At the vdW-DF-C09 level, In6P5As [P3m1] shows a volume of 26.5 Å³/atom. According to PET-MAD-S 1.6 (machine-learned potential), TaNbN2 [P-6m2] (P-6m2 order with 25% unlike pairs) has a volume of 10.7 Å³/atom. At the PET-OMat-S (machine-learned potential) level, TaSi<sub>4</sub>C<sub>5</sub> [P3m1] (+1.5% equibiaxial strain in (0001)) shows a volume of 11.5 Å³/atom. At the DFT-PBE level, Hf<sub>3</sub>ZrO<sub>8</sub> [Amm2] (-0.75% equibiaxial strain in (001)) shows a volume of 11.2 Å³/atom.